UO2Cl2·H2O (P21/m): calculated and measured properties

Formation energy. Calculations give -2.05 eV/atom with r²SCAN+rVV10. Experiment gives -381.8 kcal/mol for UO2Cl2(H2O), or -2.07 eV/atom (formation enthalpy, 298 K).